compound & space group & system & theory & calculated bandgap energy [eV] \\
\hline
MnFe$_2$Al$_3$ & P4/mmm & (101) surface, 5.4 Å slab & HSE06 & 0.00 \\
Ba$_4$Al & I4/m & - & r2SCAN & 0.00 \\
PbSiGe2 & Amm2 & - & r2SCAN & 0.00 \\
B19 TiPt & Pmma & (110) surface, 8.2 Å slab & HSE06 & 0.00 \\
Si2SO3 & C2 & - & HSE06 & 6.13 \\
Rb$_2$NiSb$_2$ & Cmcm & (100) surface, 7.3 Å slab & HSE06 & 1.37 \\
Ba6Mg2In & Fmmm & (100) surface, 12.1 Å film & SG4 & 0.00 \\
Li$_3$AsSSe$_3$ & Cm & - & PBEsol & 1.43 \\